Calculated properties

Q: What does optPBE-vdW give for Sn substituting for Ca in K2NiF4-type Ca2SiO4 (space group I4/mmm) (1 in 10)?
A: The substitution energy is 5.24 eV.

Task: estimate the r2SCAN+rVV10 result for a Ca_{Zn} center in Al2O4Zn spinel (1 out of 8).
Answer: substitution energy -1.94 eV

Task: estimate the r2SCAN result for Pd substituting for Cu in BaCuSi (space group P-6m2) (1 in 12).
Answer: substitution energy -0.91 eV

Task: estimate the r2SCAN result for Y substituting for In in hexagonal InGaO3 (space group P63/mmc) (1 in 6).
Answer: substitution energy -4.81 eV

Q: What does HSE06 give for a P_{O} center in Li2O (space group P4_2/mnm) (1 out of 8)?
A: The substitution energy is 6.11 eV.

Q: What does LDA give for a Cu_{Mn} center in Cs2MnSnTe4 (space group P-1) (1 out of 4) (remark: doubtful: it includes the strain energy of another functional's geometry)?
A: The substitution energy is 0.51 eV.

Task: estimate the r2SCAN+rVV10 result for a Pb_{Li} center in LiO6ScTi2 (space group Pmc2_1) (1 out of 4) (remark: doubtful: it includes the strain energy of another functional's geometry).
Answer: substitution energy 4.33 eV

Task: estimate the r2SCAN result for a Pd_{Rh} center in PuRh2 (space group Fd-3m) (1 out of 16) (remark: doubtful: it includes the strain energy of another functional's geometry).
Answer: substitution energy -1.79 eV

Q: What does SevenNet-l3i5 (machine-learned potential) give for Hf substituting for Rh in Ti2Rh (space group I4/mmm) (1 in 9)?
A: The substitution energy is 2.78 eV.

Q: What does HSE06 give for a Ca_{La} center in CuIr4La2P3 (space group P-4m2) (1 out of 6)?
A: The substitution energy is 1.09 eV.

Task: estimate the r2SCAN+SOC result for a C_{Si} center (site 9 of 10) in GeSi10Sn (space group P3m1) (1 out of 40).
Answer: substitution energy 2.24 eV

Task: estimate the PBEsol result for a Hf_{V} center (site 3 of 5) in RuV11 (space group C2/m) (1 out of 22).
Answer: substitution energy 0.96 eV

Task: estimate the HSE06 result for Se substituting for Cl (next to 1 Au) in Cs2CuAuCl6 (space group I4/mmm) (1 in 18).
Answer: substitution energy 1.89 eV

Task: estimate the vdW-DF-C09 result for a Zn_{Cu} center in CuIn2PSe2 (space group I-4m2) (1 out of 5) (remark: doubtful: it includes the strain energy of another functional's geometry).
Answer: substitution energy -0.30 eV

Task: estimate the r2SCAN+rVV10 result for Ni substituting for Ta in wolframite-type ScTaO4 (space group P2/c) (1 in 4).
Answer: substitution energy 10.70 eV

Task: estimate the PET-OMat-S (machine-learned potential) result for an Ag_{Ir} center in IrPdTi6 (space group Pm-3) (1 out of 4).
Answer: substitution energy 2.35 eV

Q: What does HSE06 give for an Ag_{Te} center (next to 3 As) in As2Ge2Te5 (space group P-3m1) (1 out of 20) (remark: doubtful: it includes the strain energy of another functional's geometry)?
A: The substitution energy is 1.15 eV.

Task: estimate the HSE06 result for Hg substituting for Cd in zinc-blende CdSe (space group F-43m) (1 in 16) (remark: doubtful: it includes the strain energy of another functional's geometry).
Answer: substitution energy 0.91 eV

Q: What does HSE06 give for Ge substituting for C in trigonal silver fulminate (AgNCO) (space group R-3) (1 in 6) (remark: doubtful: the cell isn't fully relaxed)?
A: The substitution energy is 0.91 eV.

Q: What does HSE06 give for a Ru_{Al} center (site 1 of 4) in kyanite (Al2O5Si) (1 out of 8)?
A: The substitution energy is 6.29 eV.

Q: What does PBEsol give for a Sb_{Ge} center in GeIrTi (space group P-6m2) (1 out of 12) (remark: doubtful)?
A: The substitution energy is 0.97 eV.

Q: What does MACE-MPA-0+D3(BJ) (machine-learned potential) give for a Mg_{Bi} center in Bi2O9Si3 (space group P6_3/m) (1 out of 4)?
A: The substitution energy is -0.67 eV.

Task: estimate the r2SCAN result for a Ti_{Zr} center in CuPd9Zr2 (space group P4/mmm) (1 out of 4).
Answer: substitution energy 0.79 eV

Q: What does PBEsol give for a Ge_{Al} center in AlFeO6Sr2 (space group P4/mmm) (1 out of 4)?
A: The substitution energy is 2.05 eV.

Q: What does PBEsol give for a Sn_{Al} center (next to 1 Al) in Al4Ca5 (space group C2/m) (1 out of 16)?
A: The substitution energy is -1.34 eV.

Task: estimate the HSE06 result for a Hf_{Nb} center in Fe4NbRh (space group F-43m) (1 out of 4) (remark: doubtful).
Answer: substitution energy -0.96 eV

Task: estimate the optB88-vdW result for Pt substituting for W (next to 6 Se) in W3MoSe3Te5 (space group P3m1) (1 in 9) (remark: doubtful: it includes the strain energy of another functional's geometry).
Answer: substitution energy 2.30 eV

Task: estimate the r2SCAN+rVV10 result for a vanadium substitutional on cobalt in CsCl-type CoSi (space group Pm-3m) (1 out of 16).
Answer: substitution energy -0.01 eV

Q: What does HSE06 give for a Ba_{La} center in Cl6LaRb3 (space group R-3) (1 out of 4) (remark: doubtful: it includes the strain energy of another functional's geometry)?
A: The substitution energy is 4.50 eV.

Q: What does PBEsol give for a Cd_{Al} center in Al2LaY (space group P4/mmm) (1 out of 16)?
A: The substitution energy is 0.13 eV.

Task: estimate the r2SCAN result for a Mo_{Ta} center in CoGaLiTa (space group F-43m) (1 out of 8).
Answer: substitution energy 1.49 eV

Task: estimate the r2SCAN result for a Ge_{Sn} center (9-fold site) in Ga2Sn3Sr3 (space group P2_1/m) (1 out of 12).
Answer: substitution energy 0.18 eV